Calculated properties

perovskite-type BaTiO3, (110) film at +2% biaxial strain, space group Cm, pseudocubic axes a ≤ b, single domain at 0 K and fixed strain by r2SCAN+rVV10 with PBEsol's Born charges and ε∞ (remark: this method missed its lab check; the cell is polar, so this may be a frozen ferroelectric's response) → min. principal dielectric constant (static) 20.9, middle eigenvalue of the static dielectric tensor 41.4, largest principal static dielectric constant 41.7
Mo (110), bare, MoO2Br2 adsorbed on a full inhibitor layer of (dimethylamino)trimethylsilane (bound by SiMe3(NMe2) → SiC5H14N* + ½ H2; 2.0 per nm²), surface cell area 1.54 nm² by transition-state theory on r2SCAN+rVV10 (remark: not checked against measurements; the inhibitors move aside, over an unknown barrier; with estimated vibrations) → Arrhenius desorption activation energy of the intact molecule at 400 °C 4.83 eV, log10 A (s⁻¹), molecular desorption, 400 °C 18.2, log10 of the molecular desorption rate constant in s⁻¹ at 250 °C -28.4, log10 of the molecular desorption rate constant in s⁻¹ at 400 °C -18.0, log10 of the molecular desorption rate constant in s⁻¹ at 550 °C -11.4
bare W(110), surface W atom (bonded to 10 W, and to Si of the adsorbate; 0.1 Å above the adsorbate-free surface's top heavy atom; one of 3 alike) beside reacted Si(nPr)Cl3 (split into C3H7Si (on W) and 3 × Cl (on W)), coverage 0.88 per nm² by r2SCAN on r2SCAN+rVV10 geometries (remark: other products may be lower) → Bader charge on W in the ground state 0.10 e, q_Bader(W) with the core hole (hole charge included) -0.50 e, range (max − min) of W 4f7/2 shifts over like atoms in the initial-state approximation 0.40 eV
CHCHCHC(ads) → CHCHC(ads) + CH(ads) on ZrSi2(021) (Si termination, axis order c < a < b) by rev-vdW-DF2 (remark: this method missed its lab check) → activation energy from the adsorbed reactant 1.27 eV
clean, dimerized Si0.5Ge0.5(100) with p(2x2) dimer buckling, surface Si atom (bonded to Si and 2 Ge, and to Cl of the adsorbate; 0.5 Å below the adsorbate-free surface's top heavy atom) beside reacted SiMe3Cl (split into C3H9Si (on Ge) and Cl (on Si)), adsorbed at a surface density of 0.82 × 10¹⁴ per cm² by r2SCAN ΔSCF on r2SCAN+rVV10 geometries (remark: its lab check passed, but had no case like this; one random arrangement of the alloy; other products may be lower) → binding energy E_b of the silicon 2p3/2 level with respect to the vacuum level of the surface without adsorbates (calibrated to one measured line) 104.99 eV, Si 2p3/2 relative binding energy (substrate line set to zero) 0.78 eV, ΔBE_initial(Si 2p3/2) vs. substrate peak 0.59 eV, Si 2p3/2 final-state shift vs. the substrate line 0.19 eV
reaction MoH(NH3)Cp2* → MoHCp2* + NH3* on Mo/N-terminated β-Mo2N(001) by optB88-vdW//rev-vdW-DF2 (remark: the same calculation in rev-vdW-DF2 missed its lab check) → activation energy from the adsorbed reactant 0.59 eV
InGaZnO4 in a low-density amorphous state at 5.53 g/cm³, O atom (bonded to 1 In and 2 Ga at 1.88 to 2.18 Å), non-defective cell, melt-quench realization 6 by LAK on r2SCAN geometries (remark: such values missed their lab check; a learned potential made the glass) → C_Q(¹⁷O) 3.79 MHz
gas-phase dissociative electron attachment e⁻ + GeMe2F2 → GeMeF2⁻ + CH3 by ωB97M-V//ωB97X-D3(BJ) (remark: not checked against measurements) → E_th (thermochemical, 0 K) 0.96 eV
Ru(0001), with a full layer of H in fcc hollows, C atom (bonded to 2 H and 2 C; one of 2 alike) of intact adsorbed BuNH2, coverage 0.99 per nm² by r2SCAN ΔSCF on r2SCAN+rVV10 geometries (remark: its lab check passed, but had no case like this; the hole is probably overscreened in this small cell) → binding energy E_b of the carbon 1s level with respect to the Fermi energy after calibration to one experimental line 284.82 eV
dissociation of Mo(CO)(NO)⁺ into Mo(NO) and CO⁺ in the gas phase by ωB97M-V//ωB97X-D3(BJ) (remark: not checked against measurements; spin-contaminated) → dissociation energy D_0 8.29 eV
polar orthorhombic (Pca21) ZrO2 with Ga on 6.25% of the cation sites and Ta on 6.25% of the cation sites, σ = 0, Zr28Ga2Ta2O64 SQS (one configuration), homogeneous P reversal through Pbcm, O anions traversing the metal planes by HSE06 on r2SCAN+rVV10 geometries (remark: not checked against measurements) → polarisation switching barrier 158.7 meV per formula unit
zinc-blende GaAs (space group F-43m), C-for-Ga substitution (C_Ga), 1 × 10²⁰ cm⁻³ neutral defects, each with 1 unpaired spin by r2SCAN + T-matrix and Boltzmann transport (remark: this method missed its lab check; leaves out scattering by the defect's spin or reorientation; the change in the bonds probably reaches beyond the atoms calculated) → κ_L (300 K, boundary MFP 20 nm) 5.61 W/(m·K), κ_L (300 K, boundary MFP 100 nm) 10.9 W/(m·K), κ_L (300 K, boundary MFP 1000 nm) 18.5 W/(m·K)
Pt + OH dissociation channel of the isolated Pt(OH) molecule by PBE0-D3(BJ)//ωB97X-D3(BJ) (remark: not checked against measurements; a ground state's spin is unsure) → bond dissociation energy at 0 K 2.96 eV
substrate-free Hf0.5Zr0.5O2 film with a thickness of 8 cation layers, cut parallel to the (011) plane of the polar Pca21 crystal, polar axis c, Hf and Zr in alternate planes, at -3% biaxial strain, with 1 × (OH⁻ added on the positive face and H⁺ added on the negative face) per 35 Å² cell by r2SCAN+rVV10 (remark: the same calculation in HSE06 missed its lab check; sensitive to the arrangement of H; the k-mesh can miss a band edge) → bulk-referenced ionization potential of the positively polarized surface 7.14 eV, E_vac − E_VBM(bulk) at the negative polar surface 6.23 eV
wurtzite AlN, antisite N on the Al sublattice (N_Al), charge -3, spin 1/2, about C1 symmetry, nucleus: Al with 4 N at 1.79 to 1.89 Å, 1.79 Å from the atom with the most spin by DD-PBE0 on HSE06 geometries → ²⁷Al nuclear quadrupole coupling constant (NQCC) 7.86 MHz, ∫(ρ↑ − ρ↓) dV over the atom's Voronoi cell 0.026 electrons
gaseous Cu(hfac)(vtms), name: (hexafluoroacetylacetonato)(vinyltrimethylsilane)copper by ωB97X-D3(BJ) → central atom–ligand distance d(Cu–O) 1.970 angstrom, minimum center–ligand bond length r(Cu–C) 2.018 angstrom, longest Cu–C distance from the central atom to a ligand 2.025 angstrom, angle subtended at Cu by two O atoms 94 °, smallest O-Cu-vtms angle 132 degrees, largest O-Cu-vtms angle 133 degrees